Simulation summary

compound; theory; shortest distance across the interface [Å]; interface dipole [eV]
YPt3(110) deposited on Ag3PS4(100); r2SCAN+rVV10; 2.23; 0.373
FePd(100) deposited on BP(110); r2SCAN+rVV10; 2.05; -1.46
CuAl(001) deposited on BaWO4(001); r2SCAN+rVV10; 1.84; 1.15
zinc-blende BN(100) deposited on BiOCl(001); r2SCAN+rVV10; 2.86; 0.126
cubic TaN(100) deposited on AgInTe2(001); r2SCAN+rVV10; 2.79; -2.29
hexagonal C(0001) deposited on As2S3(010); r2SCAN+rVV10; 3.30; -0.174
Cmcm Y3Ge4(001) on Pna21 MgGeN2(010); r2SCAN+rVV10; 1.91; -0.988
Fm-3m Al(100) on Pm-3m CsCl(110); r2SCAN+rVV10; 2.52; 1.85